Simulation summary

the reaction SiClI3* → SiClI2* + I* on Si-terminated hexagonal MoSi2(10-11)
functional: harmonic transition-state theory on optB88-vdW//rev-vdW-DF2
remark: the same calculation in rev-vdW-DF2 missed its lab check on barriers; the saddle has no imaginary mode on a rigid slab
log10 of the rate constant of the forward reaction in s⁻¹ at 200 °C: 9.4
log10 of the rate constant of the forward reaction in s⁻¹ at 300 °C: 10.0
log10 of the rate constant of the forward reaction in s⁻¹ at 400 °C: 10.4
log₁₀ of the surface reaction probability per collision from the gas phase at 300 °C: -0.6

PF2(a) → PF(a) + F(a) on the Ir(111) facet
functional: harmonic transition-state theory on optB88-vdW//rev-vdW-DF2
remark: the same calculation in rev-vdW-DF2 missed its lab check on barriers
log10 of the rate constant of the forward reaction in s⁻¹ at 200 °C: 2.5
log10 of the rate constant of the forward reaction in s⁻¹ at 300 °C: 4.3
log10 of the rate constant of the forward reaction in s⁻¹ at 400 °C: 5.6
base-10 logarithm of the per-site reverse rate constant in s⁻¹ at 300 °C and unit coverages: 9.1

CH3NC(CH3)NCH(a) → CH3NC(CH3)NC(a) + H(a) on the Ru(0001) facet
functional: harmonic transition-state theory on RPBE//rev-vdW-DF2
log10 of the rate constant of the forward reaction in s⁻¹ at 200 °C: 8.4
log10 of the rate constant of the forward reaction in s⁻¹ at 300 °C: 9.2
log10 of the rate constant of the forward reaction in s⁻¹ at 400 °C: 9.7
base-10 logarithm of the per-site reverse rate constant in s⁻¹ at 300 °C and unit coverages: 6.6

surface dissociation step Rh(C2H5)F* + * → Rh(C2H5)* + F* on Al/Rh-terminated RhAl(110)
functional: harmonic transition-state theory on RPBE//rev-vdW-DF2
log10 of the rate constant of the forward reaction in s⁻¹ at 200 °C: 10.3
log10 of the rate constant of the forward reaction in s⁻¹ at 300 °C: 10.7
log10 of the rate constant of the forward reaction in s⁻¹ at 400 °C: 11.0
base-10 logarithm of the per-site reverse rate constant in s⁻¹ at 300 °C and unit coverages: 6.2

the reaction H2* + O* → OH* + H* on Mo/N-terminated β-Mo2N(001)
functional: harmonic transition-state theory on optB88-vdW//rev-vdW-DF2
remark: the same calculation in rev-vdW-DF2 missed its lab check on barriers
log10 of the forward rate constant in s⁻¹ at 200 °C, per site at unit coverages: 7.0
log10 of the forward rate constant in s⁻¹ at 300 °C, per site at unit coverages: 8.0
log10 of the forward rate constant in s⁻¹ at 400 °C, per site at unit coverages: 8.7
base-10 logarithm of the per-site reverse rate constant in s⁻¹ at 300 °C and unit coverages: 8.7

ScCl3(ad) → ScCl2(ad) + Cl(ad) on Al/Sc-terminated Al3Sc(111) precovered with 16.4 × 10¹⁴ Al atoms/cm², lateral cell area: 1.16 nm²
functional: harmonic transition-state theory on optB88-vdW//rev-vdW-DF2
remark: the same calculation in rev-vdW-DF2 missed its lab check on clean surfaces' barriers; the surface itself rearranges; the barrier may be too high, as the path starts above the reactants' lowest state; the layer rearranges into a lower form than its reference; may be too fast, as any rise to the separated fragments isn't counted
log10 of the rate constant of the forward reaction in s⁻¹ at 200 °C: 0.7
log10 of the rate constant of the forward reaction in s⁻¹ at 300 °C: 2.9
log10 of the rate constant of the forward reaction in s⁻¹ at 400 °C: 4.4

surface step Hf(NH2)Cl4* + H* → Hf(NH2)Cl3* + HCl* on the Hf/N-terminated (100) face of HfN
functional: harmonic transition-state theory on optB88-vdW//rev-vdW-DF2
remark: the same calculation in rev-vdW-DF2 missed its lab check on barriers; the program warned about an electronic state; close to its periodic image, so may depend on the cell's size; freeing the products takes more than this barrier; only an estimate, as no saddle converged; a reactant or product has no intact minimum
log10 of the forward rate constant in s⁻¹ at 200 °C, per site at unit coverages: -9.9
log10 of the forward rate constant in s⁻¹ at 300 °C, per site at unit coverages: -5.9
log10 of the forward rate constant in s⁻¹ at 400 °C, per site at unit coverages: -3.1

the reaction N2H4* + O* → NH2NH* + OH* on Mo(110) precovered with 6.2 O per nm², 1.12 nm² cell
functional: harmonic transition-state theory on rev-vdW-DF2
remark: this method missed its lab check on clean surfaces' barriers
log10 of the forward rate constant in s⁻¹ at 200 °C, per site at unit coverages: 5.7
log10 of the forward rate constant in s⁻¹ at 300 °C, per site at unit coverages: 7.0
log10 of the forward rate constant in s⁻¹ at 400 °C, per site at unit coverages: 7.8
base-10 logarithm of the per-site reverse rate constant in s⁻¹ at 300 °C and unit coverages: 2.1

AlH2Br(ads) → AlHBr(ads) + H(ads) on Al-terminated Al3Ti(110)
functional: harmonic transition-state theory on rev-vdW-DF2
remark: this method missed its lab check on barriers
log10 of the rate constant of the forward reaction in s⁻¹ at 200 °C: 9.6
log10 of the rate constant of the forward reaction in s⁻¹ at 300 °C: 10.3
log10 of the rate constant of the forward reaction in s⁻¹ at 400 °C: 10.8
base-10 logarithm of the per-site reverse rate constant in s⁻¹ at 300 °C and unit coverages: 10.4
log₁₀ of the surface reaction probability per collision from the gas phase at 300 °C: 0.0

reaction Ni(cyclo[C(CHCH3)CHCHCHCH])(EtCp)* → Ni(EtCp)* + cyclo[C(CHCH3)CHCHCHCH]* on Si-terminated NiSi2(111)
functional: harmonic transition-state theory on optB88-vdW//rev-vdW-DF2
remark: the same calculation in rev-vdW-DF2 missed its lab check on barriers
log10 of the rate constant of the forward reaction in s⁻¹ at 200 °C: 11.1
log10 of the rate constant of the forward reaction in s⁻¹ at 300 °C: 11.4
log10 of the rate constant of the forward reaction in s⁻¹ at 400 °C: 11.6
base-10 logarithm of the per-site reverse rate constant in s⁻¹ at 300 °C and unit coverages: -4.4

the reaction Nb(CH3)3Cl* → Nb(CH3)3* + Cl* on Si-terminated NbSi2(10-12)
functional: harmonic transition-state theory on r²SCAN+rVV10//rev-vdW-DF2
remark: the same calculation in rev-vdW-DF2 missed its lab check on barriers; the barrier may be far too high, as the path may not begin at the reactant's lowest pose
log10 of the rate constant of the forward reaction in s⁻¹ at 200 °C: 7.0
log10 of the rate constant of the forward reaction in s⁻¹ at 300 °C: 8.0
log10 of the rate constant of the forward reaction in s⁻¹ at 400 °C: 8.7

Al(CH3)2F(ads) → Al(CH3)2(ads) + F(ads) on Al-terminated Al3Ta(110)
functional: harmonic transition-state theory on optB88-vdW//rev-vdW-DF2
remark: the same calculation in rev-vdW-DF2 missed its lab check on barriers
log10 of the rate constant of the forward reaction in s⁻¹ at 200 °C: 6.6
log10 of the rate constant of the forward reaction in s⁻¹ at 300 °C: 7.8
log10 of the rate constant of the forward reaction in s⁻¹ at 400 °C: 8.6
base-10 logarithm of the per-site reverse rate constant in s⁻¹ at 300 °C and unit coverages: 12.2
log₁₀ of the surface reaction probability per collision from the gas phase at 300 °C: 0.0